Simulation summary

MACE-MPA-0 (machine-learned potential) predicts that a sheet of WTiTe4 has a ΔHf of -0.35 eV per atom.
r2SCAN meta-GGA predicts that NaLiTe in P4/nmm, #129 has a ΔHf of -1.17 eV per atom.
PBE+U gives Sr₂FeGaF₉ in P2₁, #4 a ΔHf of -3.45 eV per atom.
rev-vdW-DF2 gives AgBiNH in R3m a ΔHf of 0.57 eV per atom.
DFT (PBEsol) predicts that HfTiWN₃ in P3m1, #156 has a ΔHf of -1.31 eV per atom.
PET-OMAD-S (machine-learned potential) gives Ta6CN2 in P312 a ΔHf of -0.96 eV per atom.
vdW-DF-cx predicts that ordered CoSi₀.₂₅Ge₀.₇₅ in R3, #146 (remark: doubtful: it includes the strain energy of another functional's geometry) has a ΔHf of -0.31 eV per atom.
DFT-LDA gives ZnIn₂S₂Se₂ in Cmm2, #35 a ΔHf of -0.63 eV per atom.
DFT (PBEsol) predicts that ordered Sn₀.₂₅Ge₀.₇₅ in Cm, #8 has a ΔHf of 0.04 eV per atom.
PET-OMAD-S (machine-learned potential) gives Y₂Sc₂InN₅ in I4/mmm, #139 a ΔHf of -1.49 eV per atom.
r2SCAN meta-GGA gives Ru2FePb in Fm-3m a ΔHf of 0.26 eV per atom.
PBE+D3(BJ) gives AuSbBiCl in P3m1 a ΔHf of 0.01 eV per atom.
AM05 predicts that MnPd₂Sb in P4/mmm, #123 (ferromagnetic order) (remark: doubtful: it includes the strain energy of another functional's geometry) has a ΔHf of -0.23 eV per atom.
vdW-DF-cx predicts that InAlO₃ in C2/m, #12 (remark: doubtful: it includes the strain energy of another functional's geometry) has a ΔHf of -2.32 eV per atom.
DFT (PBE) gives SrPbAl₄Te₈ in P422, #89 a ΔHf of -0.64 eV per atom.
BLYP gives Bi₂FeAlSe₆ in R3, #146 (remark: doubtful: it includes the strain energy of another functional's geometry) a ΔHf of -0.26 eV per atom.
r2SCAN meta-GGA predicts that SnSSe in C2 (C2 order) has a ΔHf of -0.40 eV per atom.
DFT (PBEsol) gives Cu₂InAlO₄ in C2/m, #12 a ΔHf of -1.58 eV per atom.
PBE+D3(BJ) predicts that W3ReSSe7 in P3m1 has a ΔHf of -0.49 eV per atom.
r2SCAN meta-GGA predicts that Mg₂SnCdSe₄ in P4/mmm, #123 (remark: doubtful: it includes the strain energy of another functional's geometry) has a ΔHf of -0.93 eV per atom.
PET-MAD-S 1.6+D3(BJ) (machine-learned potential) predicts that Y3Sc2InN6 in Pm has a ΔHf of -1.78 eV per atom.
DFT (PBEsol) gives La₂PdSi₆ in Amm2, #38 a ΔHf of -0.54 eV per atom.
MACE-MPA-0+D3(BJ) (machine-learned potential) gives LaAlO₃ in P3m1, #156 a ΔHf of -2.98 eV per atom. In experiments on LaAlO3 (perovskite, R-3c), the formation enthalpy is -1801.6 kJ/mol, or -3.7345 eV/atom (298 K).
DFT (PBE) predicts that PbSiC₂ in P3m1, #156 (remark: doubtful: it includes the strain energy of another functional's geometry) has a ΔHf of 0.84 eV per atom.